Task: estimate the r²SCAN+rVV10 result for ReN2H (P3m1).
Answer: ρ 10.09 g/cc, formation energy ΔEcp relative to the most competing phases -91 meV per atom and cohesive energy (E_coh) 5.20 eV atom⁻¹

Task: estimate the r²SCAN+U result for Co₂O₆Te (P321).
Answer: ρ 6.02 g/cc

Q: What does DFT-HSE06 give for Ca4ScGaAl2O10 (P21/c)?
A: The ρ is 3.68 g/cc and the formation energy ΔEcp relative to the most competing phases is 21 meV per atom.

Task: estimate the DFT-r2SCAN result for Be₂NdPt₃ (Cmmm).
Answer: ρ 12.93 g/cc, formation energy ΔEcp relative to the most competing phases 176 meV per atom and D(EF) 0.44 per eV per atom

In the lab, BiIrSe (pyrite type, P213) shows a density of 12.82 g/cm³ (298 K, ordered, X-ray density).
Task: estimate the r²SCAN+rVV10 result for BiIrSe (Pmn2₁).
Answer: ρ 12.13 g/cc, cohesive energy (E_coh) 4.57 eV atom⁻¹ and D(EF) 0.064 per eV per atom

Task: estimate the DFT-r2SCAN result for AsMnTi (Pnma).
Answer: ρ 6.74 g/cc, formation energy ΔEcp relative to the most competing phases -54 meV per atom, cohesive energy (E_coh) 4.35 eV atom⁻¹ and D(EF) 0.26 per eV per atom

Q: What does DFT-r2SCAN give for H₂Hf₂O₅ (P2₁/c)?
A: The ρ is 8.31 g/cc and the cohesive energy (E_coh) is 6.35 eV atom⁻¹.

Q: What does DFT-r2SCAN give for Cs4MgI6 (R-3c)?
A: The ρ is 3.96 g/cc, the formation energy ΔEcp relative to the most competing phases is 14 meV per atom and the cohesive energy (E_coh) is 2.73 eV atom⁻¹.

Q: What does DFT-r2SCAN give for K3HgInS4 (P212121)?
A: The ρ is 3.57 g/cc, the formation energy ΔEcp relative to the most competing phases is 23 meV per atom and the cohesive energy (E_coh) is 2.97 eV atom⁻¹.

Q: What does DFT-r2SCAN give for Ca₁₈O₁₉Os (R3̄)?
A: The ρ is 3.95 g/cc, the formation energy ΔEcp relative to the most competing phases is 78 meV per atom and the cohesive energy (E_coh) is 5.64 eV atom⁻¹.

Q: What does DFT-r2SCAN give for TiWSbAs3 (C2/m)?
A: The ρ is 8.57 g/cc, the formation energy ΔEcp relative to the most competing phases is 106 meV per atom, the cohesive energy (E_coh) is 4.26 eV atom⁻¹ and the D(EF) is 0.08 per eV per atom.

Task: estimate the DFT-r2SCAN result for Li₂N₈Sc₂ThZr₄ (P3̄m1).
Answer: ρ 6.66 g/cc, cohesive energy (E_coh) 6.35 eV atom⁻¹ and D(EF) 0.164 per eV per atom

Task: estimate the DFT-r2SCAN result for Hf₂Te (C2/m) (no spin).
Answer: ρ 11.10 g/cc, cohesive energy (E_coh) 5.57 eV atom⁻¹ and D(EF) 0.414 per eV per atom

Task: estimate the DFT-r2SCAN result for BaLa₄NiS₄ (Cmcm).
Answer: ρ 5.49 g/cc, cohesive energy (E_coh) 5.36 eV atom⁻¹ and D(EF) 0.574 per eV per atom

Task: estimate the DFT-r2SCAN result for N₃Sc₄Si (P6₃/mmc).
Answer: ρ 3.93 g/cc, formation energy ΔEcp relative to the most competing phases 70 meV per atom, cohesive energy (E_coh) 6.18 eV atom⁻¹ and D(EF) 0.14 per eV per atom

Q: What does DFT-r2SCAN give for BaSe₂SiTe (Pnma)?
A: The ρ is 4.99 g/cc, the formation energy ΔEcp relative to the most competing phases is 78 meV per atom and the cohesive energy (E_coh) is 3.96 eV atom⁻¹.

In the lab, TiB2 (P6/mmm) shows a density of 4520 kg/m³ (hexagonal).
Q: What does revTPSS give for AlB2-type TiB2 (P6/mmm)?
A: The ρ is 4.58 g/cc and the D(EF) is 0.12 per eV per atom.

Q: What does r²SCAN+rVV10 give for Hf₂N₆Pb₂Sc₅ (P6₃/mmc)?
A: The ρ is 8.33 g/cc, the cohesive energy (E_coh) is 6.39 eV atom⁻¹ and the D(EF) is 0.288 per eV per atom.

Q: What does DFT-r2SCAN give for Co₃Hf (Pm3̄m)?
A: The ρ is 11.61 g/cc, the formation energy ΔEcp relative to the most competing phases is 156 meV per atom, the cohesive energy (E_coh) is 5.22 eV atom⁻¹ and the D(EF) is 1.04 per eV per atom.

Task: estimate the r²SCAN+rVV10 result for BEr₂RhSi₂ (Fddd).
Answer: ρ 8.24 g/cc, formation energy ΔEcp relative to the most competing phases 165 meV per atom and D(EF) 0.47 per eV per atom

Task: estimate the DFT-PBEsol result for CCeN₂Zr₂ (C2/m).
Answer: ρ 7.57 g/cc, formation energy ΔEcp relative to the most competing phases 39 meV per atom and D(EF) 0.40 per eV per atom

Q: What does DFT-PBEsol give for UCo2B2 (I4/mmm)?
A: The ρ is 11.72 g/cc, the formation energy ΔEcp relative to the most competing phases is 70 meV per atom and the D(EF) is 0.85 per eV per atom.

Q: What does DFT-r2SCAN give for Ba₈Ca₃HgO₂₄Se₄ (Pm3̄m)?
A: The ρ is 6.34 g/cc, the formation energy ΔEcp relative to the most competing phases is 41 meV per atom and the cohesive energy (E_coh) is 4.73 eV atom⁻¹.

Q: What does DFT-r2SCAN give for Hf₆K₂N₃S₆ (P3̄1m)?
A: The ρ is 7.24 g/cc, the formation energy ΔEcp relative to the most competing phases is 52 meV per atom, the cohesive energy (E_coh) is 6.02 eV atom⁻¹ and the D(EF) is 0.17 per eV per atom.

Task: estimate the r²SCAN+D4 result for GaGe₂Si₁₅Te₂ (Cmc2₁).
Answer: ρ 3.33 g/cc and formation energy ΔEcp relative to the most competing phases 27 meV per atom

Task: estimate the DFT-r2SCAN result for Pd5AuSn2 (Immm).
Answer: ρ 12.18 g/cc, formation energy ΔEcp relative to the most competing phases 26 meV per atom, cohesive energy (E_coh) 4.23 eV atom⁻¹ and D(EF) 0.34 per eV per atom

Task: estimate the DFT-r2SCAN result for GaO₄₂P₁₂Tl₂₃ (P31m).
Answer: ρ 7.41 g/cc, formation energy ΔEcp relative to the most competing phases 24 meV per atom and cohesive energy (E_coh) 4.49 eV atom⁻¹

Q: What does DFT-r2SCAN give for N₅RbZr₄ (R3̄m)?
A: The ρ is 6.31 g/cc, the formation energy ΔEcp relative to the most competing phases is 12 meV per atom, the cohesive energy (E_coh) is 6.41 eV atom⁻¹ and the D(EF) is 0.17 per eV per atom.

In the lab, IrSSb (tolovkite, P213) shows a density of 10.5 g/cm³ (calculated from X-ray cell).
Q: What does r²SCAN+rVV10 give for IrSSb (Pmn2₁)?
A: The ρ is 9.97 g/cc, the formation energy ΔEcp relative to the most competing phases is 44 meV per atom and the cohesive energy (E_coh) is 5.05 eV atom⁻¹.

Task: estimate the DFT-r2SCAN result for AlHfSi (Cmcm).
Answer: ρ 7.65 g/cc, formation energy ΔEcp relative to the most competing phases 88 meV per atom, cohesive energy (E_coh) 5.36 eV atom⁻¹ and D(EF) 0.40 per eV per atom

Q: What does optB86b-vdW give for F₂O₂SnTh (P4mm)?
A: The ρ is 6.93 g/cc and the formation energy ΔEcp relative to the most competing phases is 58 meV per atom.

Q: What does r²SCAN+U give for MnO₆PdTe (P312)?
A: The ρ is 6.27 g/cc and the formation energy ΔEcp relative to the most competing phases is 19 meV per atom.